First-principles data

Task: estimate the r²SCAN result for FeNbTe2 (P3m1).
Answer: maximum on-site magnetic moment 1.90 μ_B, net magnetization 0.00 T, Fermi-level spin polarization magnitude 0.00 % and magnetic energy difference ΔE = E_other − E_FM (lowest-energy other order) -27.2 meV per magnetic atom

Q: What does r2SCAN+rVV10 give for hexagonal AlGeSe (P6_3mc)?
A: The calculated band-gap energy is 0.86 eV.

Q: What does the RPA on formation and cohesion (on r2SCAN's orbitals) give for tetragonal titanium iron carbide Ti5Fe3C (P4/mmm)?
A: The RPA cohesive energy is 5.18 eV per atom.

Task: estimate the r²SCAN result for ilmenite-type calcium metaplumbate (R-3).
Answer: optical dielectric constant calculated with r2SCAN 4.45